LDA run on RbSO2H in C2/m, substitutional fluorine on the oxygen site (F_O) (site 2 of 3), on 1 of 16 sublattice sites (remark: doubtful: it includes the strain energy of another functional's geometry) finished: energy of substitution = 0.79 eV
mBEEF run on Cs2LiAlCl6 in Fm-3m, substitutional cadmium on the aluminum site (Cd_Al), on 1 of 4 sublattice sites (remark: doubtful: it includes the strain energy of another functional's geometry) finished: energy of substitution = 3.35 eV
HSE06 run on Be2GeSiP4 in I-4, substitutional tin on the phosphorus site (Sn_P), on 1 of 16 sublattice sites (remark: doubtful: it includes the strain energy of another functional's geometry) finished: energy of substitution = 2.66 eV
r2SCAN+rVV10 run on BeZnGe2N4 in I-4, substitutional tin on the germanium site (Sn_Ge) (site 2 of 2), on 1 of 10 sublattice sites finished: energy of substitution = 1.11 eV